{"compound": "the reaction Ti(N(CH3)2)2Cl2* + H* → Ti(N(CH3)2)Cl2* + HN(CH3)2* on Si-terminated C54-TiSi2(111)", "method": "rev-vdW-DF2", "Ti-N bond length in the transition state (breaking bond) [Å]": 3.79, "N–H distance in the transition state, forming bond [Å]": 1.45, "magnitude of the imaginary frequency at the transition state in the rigid-slab approximation [cm-1]": 1251, "net Bader charge of the adsorbate at the transition state [e]": -0.87, "ΔE_ZPE‡ for the forward reaction [eV]": -0.08}
{"compound": "alpha-Al2O3", "system": "pair made of carbon incorporated on the aluminum sublattice and a missing oxygen atom, charge +3, C1 symmetry, local vibrational mode: the highest of 3", "method": "HSE06 at r2SCAN's lattice", "remark": "its lab check passed, but had no case like this", "harmonic wavenumber ν̃ [cm-1]": 1518}
{"compound": "gas-phase reaction Ru(cyclo[CHCHCHCHN])(EtCp) + Si(NH2)4 → Ru(NHSi(NH2)3)(EtCp) + cyclo[CHCHCHCHNH]", "system": "second reactant: a molecular model of an amino group; surface modeled: silicon nitride", "method": "ωB97M-V//ωB97X-D3(BJ)", "remark": "not checked against measurements; the saddle lies below the separated products; another of the model's groups binds in the highest saddle, which may lie too low", "singlet TS enthalpy relative to isolated reactants (T = 298 K) [kJ/mol]": 92.3}
{"compound": "a free-standing (-111) film of 5 cation layers cut from monoclinic (P21/c) ZrO2", "system": "with 5 H2O taken up on each face per 44 Å² cell", "method": "r2SCAN+rVV10", "remark": "not checked against measurements", "average metal–oxygen bond distance for surface O bonded to 3 cations [Å]": 2.13, "average Bader charge on surface O atoms bonded to 3 cations [e]": -1.31, "average metal–oxygen bond distance for surface O bonded to 4 cations [Å]": 2.19, "average Bader charge on surface O atoms bonded to 4 cations [e]": -1.35, "average M–OH bond length for surface OH coordinated to 1 cation [Å]": 2.18, "avg. OH Bader charge (at the surface, bound to 1 cation) [e]": -0.69}
{"compound": "the reaction SiCl2* → SiCl* + Cl* on Mo(110) precovered with 14.3 Si per nm²", "system": "1.12 nm² cell", "method": "RPBE//rev-vdW-DF2", "remark": "the surface itself rearranges; the layer rearranges into a higher form than its reference, and a lower one may exist", "reaction barrier measured from the adsorbed reactant [eV]": 0.45}
{"compound": "SiCl2I_ads → SiCl2_ads + I_ads on silicon-terminated tetragonal MoSi2(112)", "method": "rev-vdW-DF2", "remark": "not checked against measurements", "ΔE of reaction with adsorbates at infinite separation [eV]": -0.40}
{"compound": "aqueous C4H15N3²⁺", "system": "singlet, protonated at amine N ×2; ligand, in any protonation state: diethylenetriamine", "method": "B3LYP-D4/C-PCM with no outer waters", "largest harmonic vibrational wave number ν̃ [cm-1]": 3538}
{"compound": "the gas-phase dissociative electron attachment e⁻ + SiMe(OH)3 → SiMe(OH)2⁻ + OH", "method": "r2SCAN-D4//ωB97X-D3(BJ)", "remark": "not checked against measurements", "0 K thermochemical limit for the reaction [eV]": 4.71}